Task: estimate the PBEsol on HSE06 geometries result for the Zn-Mg pair (ZnGa–MgGa) in GaP (charge -1, spin 1/2, about Cs symmetry, nucleus: P with 2 Ga at 2.32 Å, 1 Zn at 2.36 Å and 1 Mg at 2.52 Å, with the most spin) (remark: probably depends on the cell's size; the isotropic part lacks core polarization; in a test radical the isotropic part was over 25% off the all-electron value).
Answer: A_iso(³¹P) 42.1 MHz and ³¹P dipolar HFC A_dip (A∥ = A_iso + 2A_dip) 68.8 MHz

Task: estimate the r²SCAN on HSE06 geometries result for In on P's site in zinc-blende InP [F-43m] (charge 0, spin 1, about C3v symmetry, nucleus: P with 4 In at 2.56 to 2.57 Å, 4.19 Å from the atom with the most spin, mean of 6 alike) (remark: the isotropic part lacks core polarization).
Answer: A_iso(³¹P) 46.3 MHz and ³¹P dipolar HFC A_dip (A∥ = A_iso + 2A_dip) 12.1 MHz